Simulation summary

rev-vdW-DF2 predicts that CH2C adsorbed on Pt(111) (remark: this method missed its lab check) has a formation energy referenced to gas-phase CH₄ and H₂ of 1.59 eV.
HSE06 on r²SCAN geometries predicts that a Ga atom (bonded to 4 O; 2.42 Å from the defect) at interstitial H (charge +1; as a hydroxyl; nearest metals Ga at 2.4 Å, Ga at 2.4 Å, In at 2.9 Å, In at 3.1 Å and Ga at 3.1 Å) in amorphous oxide with a metal composition of In:Ga:Zn = 2:2:1 (remark: such values missed their lab check; a learned potential made the glass) has a ⁷¹Ga quadrupolar coupling constant C_Q of -23.0 MHz.